When an unsupported 6-cation-layer HfO₂ (010) slab cleaved from the monoclinic P21/c phase (with 3 adsorbed H₂O per face in a 26 Å² surface unit cell) is calculated with one-shot HSE06 on r2SCAN+rVV10 orbitals and geometries (remark: not checked against measurements; some molecules are loosely bound and turn easily; sensitive to the arrangement of H; the k-mesh can miss a band edge), the mean ionization potential (IP) of the top and bottom surfaces is 6.53 eV, the electron affinity E_vac − EC (avg. of both sides) is 0.67 eV and the calculated bandgap (counting any surface states) is 5.86 eV.
When a free-standing (100) film of 6 cation layers cut from antipolar orthorhombic (Pbca) Hf0.5Zr0.5O2 (indexed on a 10.0 × 5.2 × 5.1 Å cell, Hf and Zr in alternate planes, with 2 × (O replaced by 2 F) on each face per 27 Å² cell) is calculated with one-shot HSE06 on r2SCAN+rVV10 orbitals and geometries (remark: this method missed its lab check; the k-mesh can miss a band edge), the IP (bulk VBM, average of both sides) is 8.73 eV.
We ran r2SCAN+rVV10 on a free-standing (110) film of 12 cation layers cut from tetragonal (P42/nmc) ZrO2 (indexed on a 3.6 × 3.6 × 5.2 Å cell, bare) (remark: the same calculation in HSE06 missed its lab check; it may have no barrier to the lower form; only metastable; the k-mesh can miss a band edge) and found that its IP (bulk VBM, average of both sides) is 8.04 eV.